Computed values

According to DFT (LDA), hcp elemental ruthenium (P6_3/mmc) (+2% biaxial strain in (0001), no Poisson relaxation) has a mean density of states in a window of roughly ±0.2 eV centred on E_F of 0.834 states/eV per atom, an average Fermi velocity of 6.303 10⁵ m/s, a strain-induced change in total energy of 27.07 meV per atom and an average in-plane normal stress (+ tensile, − compressive) of 15.42 GPa.

At the PET-OMat-S (machine-learned potential) level, BaPdF4 (I4/mcm) shows an average volume per atom of 18.1 A^3/atom.

At the DFT-PBE level, Co2Pd (I4/mmm) shows an average volume per atom of 12.5 A^3/atom.

According to DFT-PBEsol, neodymium oxytelluride (Nd2O2Te) (P-3m1) has a mean density of states in a window of roughly ±0.2 eV centred on E_F of 2.661 states/eV per atom, a near-E_F spin polarization of 98.63 % and a largest local spin magnetic moment μ_spin of 2.874 μB.

According to PET-MAD-S 1.6 (machine-learned potential), Mo3Ag (P2/m) (+1.5% uniaxial strain along [100]) has a strain-induced change in total energy of 1.818 meV per atom and a tension-positive uniaxial stress of 2.380 GPa.

At the DFT-PBEsol level, PdAuSn8 (C222) (-1.5% isotropic strain within the (001) plane) shows a mean density of states in a window of roughly ±0.2 eV centred on E_F of 0.365 states/eV per atom and an average in-plane normal stress (+ tensile, − compressive) of -2.139 GPa.

At the DFT-PBE level, wilkmanite (trinickel tetraselenide) (C2/m) shows a mean density of states in a window of roughly ±0.2 eV centred on E_F of 0.581 states/eV per atom.

According to DFT-PBE, ZrSi5C3Ge3 (P3m1) has a mean density of states in a window of roughly ±0.4 eV centred on E_F of 0.255 states/eV per atom.

According to DFT-PBEsol, Sr2TiNbO6 (I4/m) has an average volume per atom of 12.4 A^3/atom.

According to MACE-MPA-0 (machine-learned potential), ordered Zr0.5Ti0.5N (P4/mmm) (+1.2% isotropic strain within the (001) plane) has a strain-induced change in total energy of 5.153 meV per atom and an average in-plane normal stress (+ tensile, − compressive) of 6.033 GPa.

According to MACE-MPA-0 (machine-learned potential), NiPtS2 (P-3m1) (remark: without LO-TO splitting) has an ω_max(Γ) of 232 1/cm.

At the DFT-PBEsol level, GeSi2O6 (C222) (at 12 GPa) shows an effective mass of electrons of 0.55 m₀.

At the rev-vdW-DF2 level, ordered W0.25Mo0.75S2 (P6_3/mmc) shows a bulk modulus K of 63 GPa.

At the DFT-PBE level, CsKTeCl6 (F-43m) shows an effective mass of electrons of 0.67 m₀.

At the DFT-PBE level, CdSnSi2O7 (C2) (-0.75% isotropic strain within the (001) plane) shows a direction-averaged hole mass m_h (harmonic mean) of 1.892 m₀, a strain-induced change in total energy of 0.988 meV per atom and an average in-plane normal stress (+ tensile, − compressive) of -1.497 GPa.

According to WC, NbTa2C3 (P-62m) (at 10 GPa) has a calculated band gap of 0.00 eV.